Simulation summary

tetragonal SnPtRhSc(100) surface (No. 119), thickness t = 6.3 Å by PBEsol → surface energy per unit area 1.59 J/m²
tetragonal Co8Mo(101) surface (No. 139), thickness t = 12.7 Å by BEEF-vdW (remark: doubtful) → DOS within ~0.2 eV of EF 1.282 states/eV per atom, spin polarisation near the Fermi level -56.33 %, highest spin magnetic moment among all atomic sites 1.643 Bohr magnetons
trigonal ordered Rb1.5Na0.5RuO4 (No. 164), neutral Rb self-interstitial, 28-atom simulation cell by TASK → total magnetic moment per cell 7 Bohr magnetons, highest spin magnetic moment among all atomic sites 1.116 Bohr magnetons
tetragonal Hf3Ge2 (No. 127), Bi at the Hf position (4-fold site), 1 of 18 replaced by PET-OMAD-S (machine-learned potential) → substitutional energy 2.44 eV
cubic Ni2W3N (No. 213), P at the N position, 1 of 4 replaced by HSE06 → DOS within ~0.4 eV of EF 0.420 states/eV per atom
orthorhombic ordered Sr0.75Ca0.25Au2Al (No. 44) by r2SCAN → crystal density 8.932 g/cm^3, average nearest-neighbour interatomic distance 2.795 angstrom, a-axis lattice constant 4.468 angstrom, lattice constant b 21.31 angstrom, unit-cell edge length c 7.758 angstrom, mean bond length at the Ca site for 8-fold coordination 3.235 angstrom
monoclinic ordered Sn0.4Si0.6 (No. 8), neutral Si vacancy (site 2 of 6), in the silicon-rich limit, using a cell of 30 atoms by MACE-MPA-0 (machine-learned potential) (remark: doubtful: a label or description may not fit the structure that was computed) → formation energy E_f 0.77 eV
hexagonal ZnSrSi (No. 194), Ga at the Si position, 1 of 8 replaced by r2SCAN+D3(BJ) → DOS within ~0.4 eV of EF 0.260 states/eV per atom
ThPd2Ge2 (I4/mmm), (100) surface, 4.3 Å film by PBEsol → DOS within ~0.2 eV of EF 0.589 states/eV per atom
tetragonal AgRbBr3 (No. 87), neutral O interstitial, relative to the pure elements, supercell of 30 atoms by MACE-MPA-0 (machine-learned potential) → formation energy E_f 0.49 eV
orthorhombic ordered Sn0.4Ge0.6Se0.2Te0.8(100) surface (No. 44), thickness t = 4.2 Å by SevenNet-0 (machine-learned potential) → surface energy per unit area 0.15 J/m²
tetragonal ordered AlP0.5Sb0.5 (No. 122), Ge at the Sb position, 1 of 10 replaced by r2SCAN → a-axis lattice constant 5.813 angstrom, unit-cell edge length c 11.52 angstrom, avg. dopant–NN distance (4 neighbors) 2.475 angstrom, relative variation of the volume per atom -0.969 %
monoclinic ordered Zr0.5Ti1.5Pd2InSb (No. 5) by PBEsol → harmonic average of the effective mass of holes over crystal directions 0.909 m_e
orthorhombic PdRu3Zr2Si3(010) surface (No. 38), thickness t = 10.9 Å by r2SCAN+D3(BJ) → DOS within ~0.2 eV of EF 0.570 states/eV per atom
trigonal AlMgSrSi3 (No. 156) by PET-MAD-S 1.6 (machine-learned potential) → bulk modulus B0 51 GPa
Hf2MnPd9 (P4/mmm), Sc substituting for Hf, 1 in 4 by r2SCAN → DOS within ~0.4 eV of EF 0.547 states/eV per atom, spin polarisation near the Fermi level -0.08 %, total magnetic moment per cell 9.195 Bohr magnetons, highest spin magnetic moment among all atomic sites 4.351 Bohr magnetons
La4YGa5 (P4/mmm) by PBEsol → elastic stiffness coefficient c33 82.24 GPa, elastic stiffness coefficient c44 43.63 GPa, Poisson's ratio (Hill) 0.284, polycrystalline longitudinal sound velocity 3.925 km/s, transverse elastic wave velocity in the polycrystal 2.155 km/s, θD from the mean sound velocity 245.2 K
Ti3Si4C7 (R3m), Al substituting for Si (site 4 of 4), 25% Al by HSE06 (remark: doubtful) → total magnetic moment per cell 0.375 Bohr magnetons, highest spin magnetic moment among all atomic sites 0.204 Bohr magnetons
monoclinic ordered Mg0.25Cd0.75S0.75Se0.25(010) surface (No. 8), thickness t = 4.1 Å by r2SCAN → ionization energy 6.37 eV
monoclinic NaHClBr(010) surface (No. 8), thickness t = 8.8 Å by TASK (remark: doubtful: the result may have an error that comes from the set-up or the analysis) → calculated smallest direct gap 7.127 eV
triclinic ordered Ba1.75Sr0.25GeAs2 (No. 1) by HSE06 → calculated Eg 0.96 eV
orthorhombic Zn2Au2Mg3 (No. 65), neutral Au vacancy, 28-atom simulation cell by PBEsol → DOS within ~0.4 eV of EF 0.289 states/eV per atom
monoclinic Pb2Sn2ZnNi2 (No. 8) by MGGAC → DOS within ~0.4 eV of EF 0.409 states/eV per atom
rhombohedral ZnGaInO4 (No. 160), Fe at the Ga position, 1 of 7 replaced by r2SCAN+rVV10 → total magnetic moment per cell 5 Bohr magnetons, highest spin magnetic moment among all atomic sites 3.946 Bohr magnetons
monoclinic Sn3Se4 (No. 12) by r2SCAN+rVV10 (remark: doubtful) → DOS within ~0.4 eV of EF 0.411 states/eV per atom
Mg3HfTi2N6 (C2/m) by PBEsol → average volume per atom 10.1 Å³ per atom
rhombohedral V2SrBa2O8 (No. 166), neutral vanadium vacancy, 26-atom simulation cell by HSE06 (remark: doubtful: the cell's symmetry or starting geometry may have kept it from a lower structure) → calculated largest energy gap near the Fermi level 1.742 eV, calculated ε(lowest unoccupied) − ε(highest occupied) 1.742 eV, total magnetic moment per cell 1 Bohr magnetons, highest spin magnetic moment among all atomic sites 0.273 Bohr magnetons
orthorhombic Ga2Co3Mn (No. 65), neutral Co vacancy (14-fold site), relative to the pure elements, supercell of 24 atoms by MACE-MPA-0 (machine-learned potential) → formation energy E_f 0.83 eV
Hf5MoRu4 (P4/mmm), (101) surface, 6.3 Å film by r2SCAN+SOC (remark: doubtful: it includes the strain energy of another functional's geometry) → surface energy per unit area 2.90 J/m²
monoclinic Al3GaIn2YN7 (No. 8) by r2SCAN (remark: doubtful) → harmonic average of the effective mass of holes over crystal directions 0.748 m_e
hexagonal Hf3CaN4 (No. 194) by r2SCAN+SOC → DOS within ~0.4 eV of EF 0.229 states/eV per atom
orthorhombic Cu2MgO4 (No. 74), neutral Mg-on-Cu antisite defect (6-fold site), 28-atom simulation cell by PBEsol+DMFT → largest long-lived d-shell local moment in the paramagnetic state 0.639 Bohr magnetons, maximum short-time (τ = 0) d-shell moment 1.002 Bohr magnetons